Compound  Method  Log10 of the forward rate constant in s⁻¹ (200 °C, per site at unit coverages)  Log10 of the forward rate constant in s⁻¹ (300 °C, per site at unit coverages)  Log10 of the forward rate constant in s⁻¹ (400 °C, per site at unit coverages)  Log10 of the backward rate constant in s⁻¹ (300 °C, per site at unit coverages)
MoOCl₄ + SiI₃ → MoOCl₃ + SiClI₃ reaction with all species adsorbed on Si-terminated Mo₃Si(110)  harmonic transition-state theory on RPBE//rev-vdW-DF2  -4.9  -1.7  0.5  -0.5